Simulation summary

Q: What does r2SCAN+rVV10 give for Sr2GaTaO6 (space group I4/m)?
A: The max(⟨me*⟩, ⟨mh*⟩) is 1.84 mₑ and the ratio of the larger to the smaller of the average electron and hole effective masses is 1.20.

Task: estimate the rev-vdW-DF2 result for SnAsI (space group Pnma).
Answer: E_f -0.18 eV per atom

Task: estimate the HSE06, on the structure from r2SCAN, of the electrons alone, at long wavelengths result for LaNaSiO4 (space group Pnma).
Answer: birefringence at the HSE06 level 0.053 and refractive index n (HSE06) 1.685
When LaNaSiO4 (phase not stated) is measured, the refractive index is 1.867 (at 589 nm, middle principal value).

Task: estimate the PBEsol result for CeRhIn (space group P-62m).
Answer: E_f -0.66 eV per atom

Task: estimate the PBEsol result for NaCl-type barium oxide.
Answer: E_f -2.60 eV per atom
When BaO (Fm-3m) is measured, the formation enthalpy is -133.4 kcal/mol, or -2.892 eV/atom (rock-salt, 298 K).

Q: What does r2SCAN+rVV10 give for YNaCs2H6 (space group Fm-3m)?
A: The mean atomic volume is 19.3 Å³ per atom.

Task: estimate the at 0 K, r2SCAN result for Ba3CaTi4O12 (space group Amm2).
Answer: maximum rij^S 79.77 pm/V, clamped (n³r)_max 924.5 pm/V and largest clamped electro-optic figure of merit n³r/ε with ε along the field 9.91 pm/V

Q: What does r2SCAN give for CuLu (space group Pm-3m)?
A: The bandwidth of hyperbolic dispersion is 0.00 eV, the chroma is 19, the L* value is 75, the CIELAB red–green component is 14, the b* value is 13 and the smallest principal plasma frequency ħω_p is 5.71 eV.

Q: What does HSE06 give for Zn5Sb2Br4 (space group I-4)?
A: The computed band-gap energy is 2.67 eV.

Q: What does HSE06 give for MgBi2Te4 (space group R-3m)?
A: The computed band-gap energy is 1.02 eV.

Q: What does rev-vdW-DF2 give for Bi3TeBr (space group R3m)?
A: The E_f is -0.27 eV per atom.

Q: What does r2SCANh give for Mo3Zn2O8 (space group P63mc)?
A: The E_f is -1.99 eV per atom.

Task: estimate the r2SCAN+U result for Li2CrO2F (space group P-3m1).
Answer: E_f -2.67 eV per atom

Task: estimate the r2SCAN+rVV10 result for AgCsH2 (space group R-3m).
Answer: net magnetization 0.00 μB/atom

Task: estimate the r2SCAN result for Sn2Cd2Ba (space group I4/mmm) (wavelength: 508, thickness: 10).
Answer: smallest principal plasma frequency ħω_p 2.80 eV, R(508 nm) 55 %, −ε′/ε″ (508 nm) 0.20, L* value 79, CIELAB red–green component 0.00 and b* value 0.00

Task: estimate the phonons alone in PBEsol, at 300 K result for Cu2ScNaP2 (space group P-3m1).
Answer: electron mean free path λ (300 K) 14.9 nm